Simulation summary

We ran optB88-vdW on Mo₃VB₄ (space group Pm) and found that its density of states within about 0.4 eV of the Fermi level is 0.519 states/eV per atom.
We ran PBEsol on a (100)-oriented Al₂PAs surface (space group Pmn2₁) (film 9.8 angstroms in thickness) and found that its electron affinity is 4.0 eV.
We ran r2SCAN+D3(BJ) on ZrHfCu₄Se₆ (space group Pm) and found that its energy of formation is -0.8 eV per atom.
When Mo₅WNb₄ (space group P4/mmm) is calculated with PBEsol, the volume is 16 Å³ per atom.
We ran HSE06 on a ruthenium-on-silicon substitution (Ru_Si) (site 1 of 2) in kyanite (Al₂SiO₅) (space group P-1) (site fraction 1/4) (remark: doubtful: it includes the strain energy of another functional's geometry) and found that its substitution energy is 8.3 eV.
We ran r2SCAN+SOC on a (11-20)-oriented Cu₂YAs₂ surface (space group P-3m1) (film 8.1 angstroms in thickness) (remark: doubtful: it includes the strain energy of another functional's geometry) and found that its surface energy is 1.0 J/m².
When a (001)-oriented CuCd₂P₂O₈ surface (space group P-1) (film 6.5 angstroms in thickness) is calculated with HSE06, the net moment is 0.1 μB per atom.
We ran HSE06 on a neutral zirconium vacancy (V_Zr) in AlGa₂Zr (space group I-4m2) (pure-element reservoirs, 36-atom supercell) (remark: doubtful: it includes the strain energy of another functional's geometry) and found that its defect formation energy is 3.2 eV.
When a molybdenum-on-tungsten substitution (Mo_W) in W₂C (space group P-31m) (site fraction 1/18) is calculated with HSE06, the density of states within about 0.4 eV of the Fermi level is 0.446 states/eV per atom.
We ran optB88-vdW on Sr₄SbBr₅ (space group C2/m) (remark: doubtful: it includes the strain energy of another functional's geometry) and found that its energy of formation is -2.2 eV per atom.
When neutral antisite aluminum on the sulfur sublattice (Al_S) (site 2 of 3) in AlLi₅S₄ (space group P2₁/m) (40-site supercell) is calculated with r²SCAN, the net spin moment of the cell is 1 μB and the largest spin moment on one atom is 0.228 μB.
When the (0001) surface of Ir (space group P63/mmc) (15.5 Å film) is calculated with HISS (remark: doubtful: it includes the strain energy of another functional's geometry), the surface energy is 3.2 J/m².
When a (110)-oriented Mg₂SeTe surface (space group P4/mmm) (film 8.6 angstroms in thickness) is calculated with r²SCAN, the electron affinity is 3.8 eV.
When a neutral F interstitial in NaSr3Be3B3O9F4 (space group R3m) (46-atom cell) is calculated with PBEsol, the computed widest gap near the Fermi level is 5.078 eV and the computed gap between filled and empty levels is 0.000 eV.
When Pd substituting for Pt in L12 Pt3Ag (space group Pm-3m) (1 in 24) is calculated with r²SCAN, the lattice constant a is 3.967 Å, the mean distance from the doped site to its 12 nearest neighbours is 2.805 Å and the change in volume per atom is -0.061 %.
When Co₂SrN₂ (space group I4/mcm) is calculated with PET-OMat-S (machine-learned potential) (remark: doubtful: the cell is unstable against strain in DFT), the elastic constant C11 is 260.1 GPa, the elastic constant C12 is 288.3 GPa, the elastic constant C13 is 18.99 GPa, the elastic constant C33 is 98.10 GPa and the elastic constant C44 is 15.01 GPa.
We ran r²SCAN on Zn₂CoTi₃ (space group P4/mmm) and found that its volume is 14 Å³ per atom.
When a fluorine-on-oxygen substitution (F_O) (site 2 of 2) in MoV₂TaO₆ (space group P1) (site fraction 1/18) is calculated with r2SCAN+D3(BJ)-ATM (remark: doubtful), the net spin moment of the cell is 8 μB and the largest spin moment on one atom is 2.110 μB.
When a (11-20)-oriented Sr₃SSe₂ surface (space group P-3m1) (film 4.3 angstroms in thickness) is calculated with HSE06, the ionization potential is 5.2 eV.
When Pb3SnO (space group Pm-3m) is calculated with SevenNet-l3i5 (machine-learned potential), the elastic constant C11 is 93.56 GPa, the elastic constant C12 is 52.00 GPa, the elastic constant C44 is -0.90 GPa and the highest zone-centre vibration of the computed cell is 50.67 cm⁻¹.
We ran LDA on a gallium-on-boron substitution (Ga_B) in TiB (space group Pnma) (12.5% Ga doping) and found that its density of states within about 0.4 eV of the Fermi level is 0.542 states/eV per atom.
We ran PBEsol on a neutral Ga-on-Se antisite (site 4 of 7) in a sheet of In6Ga2TeSe7 (32-atom cell, from the pure elements) and found that its defect formation energy is 3.0 eV.
We ran r²SCAN on a (11-20)-oriented GaPt₆Ba₂As surface (space group R-3m) (film 10.0 angstroms in thickness) and found that its mean distance to the nearest neighbour is 2.613 Å, its distance between the film's outermost nuclei is 9.120 Å and its shortest distance between two atoms is 2.427 Å.
When a (110)-oriented CoKRb₂H₆ surface (space group Fm-3m) (film 5.9 angstroms in thickness) is calculated with PBEsol, the computed band gap is 1.0 eV.